hexagonal AcCuSn in P6$_{3}$/mmc, hexagonal, (10$\bar{1}$2) face / r²SCAN (remark: on (10−12), nearest to Cu) / energy of CH4's fragments side by side in r2SCAN: -0.18 eV